DFT results

a 4-atom Nb cluster on bare TaC(100), lowest heaped or upright form by r²SCAN+rVV10 (remark: the program warned about an electronic state) -> minimum Nb–Nb distance within the cluster 2.59 Å, d_min to surface C 2.07 Å, overall charge state of the cluster from Bader charge analysis 1.10 e, cluster net spin magnetic moment from Hirshfeld analysis 2.4 Bohr magnetons, cluster/support interaction energy with the isolated cluster kept at its adsorbed geometry (positive for attraction) 9.11 eV
a 6-atom Nb cluster on Rh(111), lowest flat-lying form by PBEsol -> minimum Nb–Nb distance within the cluster 2.71 Å, d_min to surface Rh 2.30 Å, overall charge state of the cluster from Bader charge analysis 3.65 e, cluster net spin magnetic moment from Hirshfeld analysis 0.8 Bohr magnetons, cluster/support interaction energy with the isolated cluster kept at its adsorbed geometry (positive for attraction) 26.22 eV